Benchmark for CsCl-type PbTe

Bulk modulus
- measured: 38.1 GPa (8-coordinate, high-pressure phase)
- calculated, r²SCAN+rVV10: 46.5 GPa